Calculated properties

Calculations on an O atom (bonded to 2 In and 1 Ga; 3.30 Å from the defect) at interstitial H (charge -1; as a hydroxyl; nearest metals Ga at 2.5 Å, Zn at 2.8 Å, In at 2.9 Å, Ga at 3.0 Å and Zn at 3.3 Å) in non-crystalline In–Ga–Zn oxide with [In]:[Ga]:[Zn] = 1:1:2 with HSE06 on r2SCAN geometries (remark: such values missed their lab check; a learned potential made the glass; metals trap two of the electrons, and in HSE06 such forms are almost never as stable as charge +1; includes a lasting rearrangement of the glass) yield an oxygen-17 quadrupolar coupling C_Q of 5.76 MHz. Calculations on a free-standing (010) film of 6 cation layers cut from monoclinic (P21/c) ZrO2 (with 2 NH3 taken up on each face per 27 Å² cell) with HSE06 on r2SCAN+rVV10 geometries (remark: not checked against measurements; sensitive to the arrangement of H) yield a size of the vacuum-level shift from one face to the other of 0.01 eV and an ionization energy shift with respect to the bare film (referenced to the bulk band edge, average of both faces) of -3.35 eV. Calculations on CoCp2 adsorbed on amorphous Al2O3 with 7.2 OH per nm² (coverage 0.90 per nm², intact) with r2SCAN+rVV10 (remark: one small patch, and a learned potential made the glass; the surface is metastable, as it has a lower form) yield an E_def(surface) of 0.04 eV, an adsorbate contribution to the deformation energy of 0.01 eV, an interaction energy between the deformed adsorbate and the deformed surface of -0.90 eV and a nonlocal correlation contribution to the adsorption energy (dispersion) of -0.50 eV. With RPBE//rev-vdW-DF2, we obtain for RhI2* ⟶ RhI* + I* at the Si-terminated (011) facet of RhSi (MnP structure type, lattice constants b < a < c) (remark: the top lies below the separated reactants or products) an activation energy from the adsorbed reactant of 0.21 eV. With binary-encounter-Bethe (BEB) theory on Hartree-Fock orbitals with an ωB97M-V threshold, we obtain for gaseous SiCl3(NEtMe) (name: trichloro(ethylmethylamino)silane) (remark: not checked against measurements) a total electron ionization cross section at 70 eV of 21.1 Å², a total electron ionization cross section at 100 eV of 20.6 Å², a total electron ionization cross section at 200 eV of 16.2 Å², a total electron ionization cross section at 500 eV of 9.42 Å² and a total electron ionization cross section at 1000 eV of 5.68 Å². With DD-PBE0 on HSE06 geometries, we obtain for the Cu interstitial in α-quartz silica (P3221, trigonal) (charge 0, spin 1/2, about C2 symmetry, nucleus: O with 2 Si at 1.60 to 1.64 Å, 3.56 Å from the atom with the most spin, mean of 2 alike) (remark: this charge is never the stable one) a ¹⁷O A_iso of -10.1 MHz, a ¹⁷O dipolar hyperfine coupling T (A∥ = a_iso + 2T) of -1.71 MHz, an e²qQ/h for ¹⁷O of -5.56 MHz and a spin density integrated over the atom's Voronoi cell of 0.011 electrons. Calculations on cyclo[CH2CH2CH2CH2CH2CH2CH2CH]* → cyclo[CH2CH2CH2CH2CH2CH2CHCH]* + H* on Cu(111) with RPBE//rev-vdW-DF2 (remark: not checked against measurements) yield a reaction energy with each species adsorbed separately of -0.30 eV. With DFT-r2SCAN, we obtain for an O atom (bonded to 2 In and 1 Ga; 3.33 Å from the defect) at interstitial H (charge +1; as a hydroxyl; nearest metals Zn at 2.4 Å, Zn at 2.5 Å, In at 2.6 Å, In at 2.8 Å and Ga at 3.3 Å) in amorphous InGaZnO4 generated with a cooling rate of 3 K/ps (remark: such values missed their lab check; a learned potential made the glass) an oxygen-17 quadrupolar coupling C_Q of 5.54 MHz and a η (EFG) of 0.35.